r²SCAN+U gives VMnLiO4 (Cmcm, #63) a shear modulus of 48 GPa and an elastic modulus (E) of 125 GPa.